Computed values

Within rev-vdW-DF2, a neutral Ca vacancy in CaAuAl (space group Pnma) (24-atom cell, from the pure elements) (remark: doubtful: it includes the strain energy of another functional's geometry) is found to have a formation energy E_f of 2.51 eV.